First-principles data

| compound | symmetry | case | method | result |
|---|---|---|---|---|
| EuIr2 | Fd-3m | 151Eu Mössbauer spectrum | DFT (r2SCAN) | Eu Mössbauer isomer shift with respect to EuF3 -3.7 mm/s; Eu quadrupole interaction eQV_zz 0.00 mm/s |
| B1 C1 Hf2 | Cmcm | - | DFT (r2SCAN) | single-crystal elastic constant C44 148 GPa; single-crystal elastic constant C55 209 GPa; single-crystal elastic constant C66 164 GPa |
| scandium nickel gallium silicide (Sc2Ni4GaSi3) | P-4m2 | - | DFT (r2SCAN) | unscreened Drude plasma frequency ħω_p 4.79 eV; minimum unscreened ħω_p over polarizations 3.91 eV; lowest plasmon energy ħω_pl 17.38 eV; localized surface plasmon resonance quality factor −ε_1/ε_2 at 633 nm 0.10; solar-weighted absorptance of an optically thick sample 41 %; visible light transmittance of a 10 nm film 36 % |
| NiRh4Pt5 intermetallic | Pmmm | - | DFT (r2SCAN) | magnetic moment per atom 0.00 μ_B/atom |
| C4H8N2OS | P21/c | - | r2SCAN+rVV10 | N 2p electron count per atom (filled states) 3.8; occupied N 2p band centre relative to the VBM -6.12 eV; S 3p electron count per atom (filled states) 4.4; occupied S 3p band centre relative to the VBM -1.06 eV |
| Ti2Nb2In | C2/m | - | DFT (r2SCAN) | unscreened Drude plasma frequency ħω_p 2.73 eV; minimum unscreened ħω_p over polarizations 2.27 eV; lowest plasmon energy ħω_pl 17.52 eV; solar-weighted absorptance of an optically thick sample 40 %; visible light transmittance of a 10 nm film 17 %; spectral extent of optical hyperbolicity 0.00 eV |
| calcium nickel platinum antimonide (Ca2NiPt4Sb3) | P-4m2 | - | DFT (r2SCAN) | Ni 3d electron count per atom (filled states) 8.8; E_F-referenced center of mass of the occupied Ni 3d partial DOS -1.74 eV; Pt 5d electron count per atom (filled states) 9.2; E_F-referenced center of mass of the occupied Pt 5d partial DOS -3.68 eV; Sb 5s electron count per atom (filled states) 1.6; E_F-referenced center of mass of the occupied Sb 5s partial DOS -10.40 eV |
| Ba4Au intermetallic | I41/amd | - | DFT (r2SCAN) | formation enthalpy -0.33 eV per atom |
| chalcopyrite ZnGeSb2 | I-42d | - | r2SCAN+rVV10 | average Bader volume of Zn 18.7 Å^3; average Bader volume of Ge 24.5 Å^3; average Bader volume of Sb 34.5 Å^3 |
| radium scandium fluoride (RaSc2F8) | C2/m | - | DFT (r2SCAN) | DOS effective mass m_d* of the conduction band 11 m_0; N_C (300 K) 9.2e+20 cm⁻³; energy distance from the lowest conduction band to the next 0.02 eV; valence-band hole effective mass 12 m_0; hole density-of-states effective mass 14 m_0; effective DOS N_v (T = 300 K) 1.3e+21 cm⁻³ |
| LaInAl intermetallic | Pnma | - | DFT (r2SCAN) | V/N 26.2 Å³ per atom |
| Na5H7Se4O18 | P-1 | - | DFT (r2SCAN) | ratio of bulk modulus to shear modulus 1.99; v_l 4.40 km s⁻¹; v_t 2.41 km s⁻¹; Debye sound velocity v_D 2.69 km s⁻¹; characteristic Debye temperature Θ 353 K; minimum lattice thermal conductivity κ_min 0.99 W m⁻¹ K⁻¹ |
| magnesium chromium boride (MgCrB4) | I-4m2 | - | DFT (r2SCAN) | small-sphere absorption in water over the 400–700 nm range 13 μm²/μm³; small-sphere absorption in water over the 700–1350 nm range 6.5 μm²/μm³ |
| O6 Si1 Te1 Zn1 | P-31c | - | hybrid DFT (HSE06) | calculated VBM–CBM gap 4.57 eV |
| scandium zirconium niobium nitride (Sc3Zr2NbN6) | C2/m | - | DFT (r2SCAN) | spectral extent of optical hyperbolicity 0.00 eV; average interband ε₂ between 800 and 2500 nm 29 |
| strontium platinum oxide (SrPt2O4) | P-1 | - | DFT (r2SCAN) | B 112 GPa |
| scandium tantalum indium carbide (Sc4Ta2In3C3) | C2/c | - | DFT (r2SCAN) | In 5p electron count per atom (filled states) 2.3; E_F-referenced center of mass of the occupied In 5p partial DOS -2.46 eV; C 2p electron count per atom (filled states) 3.4; E_F-referenced center of mass of the occupied C 2p partial DOS -3.27 eV |
| strontium platinum silver nitride (Sr6PtAg2N) | P21/c | - | DFT (r2SCAN) | calculated SOC-corrected band gap 0.00 eV |
| Gd2(CN2)NI | Cmmm | - | DFT (r2SCAN) | electron effective mass along [010] 0.63 m_0; electron effective mass along the c axis 0.78 m_0; m_e*[100] 1.5 m_0 |
| lanthanum yttrium chromium oxide (LaYCr2O8) | I-4m2 | - | r2SCAN+U | hole effective mass along c 2.0 m_0 |
| zirconium platinum sulfide (Zr3PtS) | Cmcm | - | DFT (r2SCAN) | bulk modulus K 141 GPa |
| Ge6 In1 Se8 | R-3 | - | r2SCAN+rVV10 | V/N 25.2 Å³ per atom |
| BaPd4Sn12 intermetallic | Im-3 | - | DFT (r2SCAN) | V/N 25.3 Å³ per atom |
| lanthanum platinum copper germanide (La3Pt2Cu2Ge4) | Immm | - | DFT (r2SCAN) | La 5d electron count per atom (filled states) 2.2; E_F-referenced center of mass of the occupied La 5d partial DOS -2.35 eV; La 4f electron count per atom (filled states) 0.2; E_F-referenced center of mass of the occupied La 4f partial DOS -1.96 eV; Pt 5d electron count per atom (filled states) 8.9; E_F-referenced center of mass of the occupied Pt 5d partial DOS -3.74 eV |
| francium nickel oxide (Fr2NiO2) | I4/mmm | - | r2SCAN+U+rVV10 | max. atomic-sphere spin moment m_s 1.34 μ_B |
| cesium rubidium nickel hydride (CsRbNiH6) | P3m1 | - | r2SCAN+rVV10 | energy separation between the two highest valence bands 0.09 eV |
| Cd1 Cl2 H2 | C2/m | - | r2SCAN+rVV10 | hole effective mass along the a axis 2.6 m_0; b-axis hole mass m_h,b 2.6 m_0 |
| Sc5Ni2Si | I4/mcm | - | DFT (r2SCAN) | V/N 18.5 Å³ per atom |
| terbium iron silicide (TbFe2Si2) | I4/mmm | - | DFT (r2SCAN) | L* (CIELAB colour) 73; CIE a* 0.00; colour coordinate b* 6; chroma C* 6 |
| H3 Rb1 Se1 | Pmc21 | - | r2SCAN+rVV10 shifted to the HSE06 gap | long-wavelength limit of the optical refractive index n_∞ 1.70; high-frequency dielectric constant 2.89; real part of the complex refractive index at 589 nm 1.75; static electronic birefringence 0.094; birefringence (λ = 589 nm) 0.104; V_d 20 |
| Sc4Pd2CuGa intermetallic | R-3m | - | DFT (r2SCAN) | R(450 nm) 30 %; R(550 nm) 35 %; R(633 nm) 44 %; R(650 nm) 44 % |
| Sr2Au4Zn2Ga | I4/mmm | - | DFT (r2SCAN) | resistivity × MFP, worst axis 14.1 ×10⁻¹⁶ Ω m² |